[HSE06@PBE] tetragonal GaAl2As3 (I-4m2), uniaxial strain ε = -1% along [001]: computed band gap = 1.96 eV
[r²SCAN] RhCd2 (P4/mmm): computed band gap = 0.00 eV
[revPBE] trigonal SnGeSi4 (P3m1), uniaxial strain ε = +0.75% along [1-100]: computed band gap = 0.19 eV
[GW (G0W0@PBE)] tetragonal LaTaO4 (I-4m2): computed band gap = 3.71 eV